Simulation summary

Task: estimate the r2SCAN+rVV10 result for a surface Si atom (bonded to 4 Ni, and to C of the adsorbate; 0.2 Å above the adsorbate-free surface's top heavy atom) beside reacted CF2 (split into CF (on Ni and Si) and F (on Si)) on clean NiSi(010) (Pnma setting, b the shortest axis) (θ = 0.89 nm⁻²) (remark: the thin slab distorts; the surface is metastable, as it has a lower form; other products may be lower).
Answer: smallest bond length d(Si–Ni) 2.25 Å, max. Si-Ni bond distance 2.55 Å and silicon–carbon bond distance to the adsorbate 1.87 Å